Calculated properties

crystal  system  theory  remark  ε_vert(+1 → 0) − E_VBM(monolayer WSe2) [eV]  energy gained by relaxing the defect in charge state 0 from the geometry of charge state +1 [eV]  ε_vert(0 → +1) − E_VBM(monolayer WSe2) [eV]  energy gained by relaxing the defect in charge state +1 from the geometry of charge state 0 [eV]  ΔQ = (Σ m_i ΔR_i²)^½ between charge states +1 and 0 [amu^½ Å]
V_W near the a-HfO2/1L-WSe2 interface  3.2 Å deep in single-layer WSe2 (interface 1), Se-coordinated site, CN = 6  HSE06+D3(BJ)  one site in one model; a metastable level; the carrier is trapped on other atoms nearby; the defect moves or rebonds away from this site; this method missed its lab check  0.94  0.18  0.52  0.24  2.3